Calculated properties

We ran DFT (LDA) on B2 AlCo (remark: doubtful: it includes the strain energy of another functional's geometry) and found that its relative energy vs. R-3m ordering is -381.8 meV/atom.